formula	symmetry	experimental value	method	result
Au4UBa	P6/mmm	-	PBE	density 12.42 g/cm³; energy above competing phases 81 meV/atom; cohesive energy 3.85 eV/atom; states at Fermi level 1.28 per eV per atom
Co2Fe3	I4/mmm	Co0.4Fe0.6 (alloy): saturation magnetisation = 2.43 T (film, electrodeposited with boron reducer, annealed at 200 C)	r2SCAN	largest atomic moment 3.07 μB; magnetisation 2.50 T; size of the spin polarisation at Fermi level 22 %; lead of parallel spins over the best other order 181 meV per magnetic atom